Calculations on Pd5InP in P4/mmm with AM05 yield a D(E) averaged from about 0.2 eV below to about 0.2 eV above EF of 0.147 states/eV per atom.
With rev-vdW-DF2, we obtain for SrPd4In in No. 216 a D(E) averaged from about 0.2 eV below to about 0.2 eV above EF of 0.439 states/eV per atom.
Calculations on YTi2N3 in No. 139 (on the lattice of YZr2N3) with LDA (VWN) yield a D(E) averaged from about 0.2 eV below to about 0.2 eV above EF of 0.469 states/eV per atom.
Calculations on HfMnCuRh in No. 216 with DFT (PBEsol) yield a D(E) averaged from about 0.2 eV below to about 0.2 eV above EF of 0.775 states/eV per atom, an average band velocity magnitude at EF of 3.973 10⁵ m/s, a spin polarisation near the Fermi level of -10.13 %, an elastic stiffness c11 of 155.7 GPa, an elastic stiffness c12 of 162.5 GPa and an elastic stiffness c44 of 65.63 GPa.